{"formula": "interface between HfV and a-ZrO2", "xc": "r2SCAN", "remark": "a learned potential made the glass", "separated-electrode WF [eV]": 3.63, "ideal work of separation with unrelaxed surfaces [J/m²]": 4.36}
{"formula": "HfPt on amorphous HfSiO4", "xc": "r2SCAN", "remark": "a learned potential made the glass", "separated-electrode WF [eV]": 3.56, "ideal work of separation with unrelaxed surfaces [J/m²]": 2.42}